First-principles data

Compound	Symmetry	Case	Method	Remark	Result	observed
tetragonal Mg2RuY2	I4/mmm, #139	-	DFT (r2SCAN)	-	magnetic moment per atom 0.00 Bohr magnetons per atom	-
RbSc15O4	P-6m2	-	DFT (r2SCAN)	-	heat of formation -1.21 eV atom⁻¹	-
Ti3IrO	Pnma	(100) surface	DFT (r2SCAN)	-	electron work function 2.97 eV	-
NiIn5Nb6O24	P-1	-	DFT (r2SCAN)	-	heat of formation -2.42 eV atom⁻¹	-
triclinic Cu47Ge6Pd	P1, #1	(001) surface plane	the study of adsorption in HSE06 (starting from r2SCAN's structures)	on one of two sides that nearly tie	HSE06 adsorption energy of H -0.36 eV; atomic hydrogen adsorption energy minus CO adsorption energy with the HSE06 hybrid functional 0.53 eV	-
hexagonal Cs3GdO6Sc2	P63/mcm, #193	-	r2SCANh	-	heat of formation -2.80 eV atom⁻¹	-
orthorhombic Al2Ca2O7Si	P212121, #19	-	hybrid DFT (HSE06)	-	calculated band gap 6.06 eV	Al2Ca2O7Si (tetragonal, P-421m): optical gap = 5.74 eV (powder, host absorption edge, undoped, diffuse reflectance)
weberite O7Sb2Sr2	-	-	DFT (r2SCAN)	-	heat of formation -2.33 eV atom⁻¹	-
monoclinic GaIr	C2/m, #12	(001) surface plane	DFT (r2SCAN)	-	electron work function 4.99 eV	-
cubic Cu3MnS4	P-43m, #215	(111) surface plane	DFT (r2SCAN)	may be polar	specific surface energy 0.45 J m⁻²	-
cubic AuLiSi	F-43m, #216	-	DFT (r2SCAN)	-	mass density 7.65 g/cm^3; crystal binding energy relative to isolated atoms 3.47 eV atom⁻¹; density of states at the Fermi energy 0.39 per eV per atom	-
triclinic C3Ca20O42Si8	P1, #1	-	hybrid DFT (HSE06)	-	calculated minimum direct energy gap 4.22 eV	-
monoclinic Fe5N6Si	C2, #5	-	DFT (r2SCAN)	-	bulk modulus 179 GPa	-
tetragonal AsGe	-	-	DFT (r2SCAN)	-	magnetic moment per atom 0.00 Bohr magnetons per atom	-
K2MnBAsO6	P21	neutral O vacancy	r2SCAN+U	-	net magnetic moment of the vacancy supercell relative to the pristine supercell 0.00 Bohr magnetons	-
orthorhombic Er2Si3Zn	Fmmm, #69	-	DFT (r2SCAN)	-	mass density 7.31 g/cm^3; energy above the lowest-energy combination of other phases 3 meV per atom; density of states at the Fermi energy 0.20 per eV per atom	-
tetragonal S5Y2Zn2	P-4m2, #115	-	DFT (r2SCAN)	-	mass density 4.09 g/cm^3; energy above the lowest-energy combination of other phases 32 meV per atom; crystal binding energy relative to isolated atoms 4.62 eV atom⁻¹	-
trigonal Os3Ru3W2	P-3m1, #164	-	DFT-PBEsol	-	heat of formation -0.06 eV atom⁻¹	-
orthorhombic Be4MgS3Se2	Imm2, #44	-	r2SCAN+rVV10	-	mass density 3.09 g/cm^3; energy above the lowest-energy combination of other phases 58 meV per atom; crystal binding energy relative to isolated atoms 4.37 eV atom⁻¹	-
CaAl2P2	P63/mmc	-	r2SCAN+rVV10	-	calculated band gap 0.50 eV	-
tetragonal CsMg2P2Rb	P4/nmm, #129	-	DFT (r2SCAN)	-	bulk modulus 25 GPa	-
monoclinic Bi4GaIn6S18Tl	Pm, #6	-	HSE06+D3	-	heat of formation -0.58 eV atom⁻¹	-
β-BMo	Cmcm, #63	-	DFT (r2SCAN)	-	mass density 8.60 g/cm^3; crystal binding energy relative to isolated atoms 6.41 eV atom⁻¹; density of states at the Fermi energy 0.427 per eV per atom	density = 8.4 g/cm³ (β)
HfSnN2	R3m	-	hybrid DFT (HSE06)	-	cell volume per atom 16.2 Å³ per atom	-